DFT results

[PET-OMAD-S (machine-learned potential)] triclinic Cd₂SnSe₂S₂ in P1: ΔHf = -0.48 eV per atom
[SevenNet-l3i5 (machine-learned potential)] hexagonal HfTaB₄ in P6/mmm: ΔHf = -0.86 eV per atom